{"formula": "Ta4Mo3", "sg": "R3m", "case": "(11-20) surface, 4.5 Å film", "xc": "HSE06", "calculated band gap [eV]": 0.00}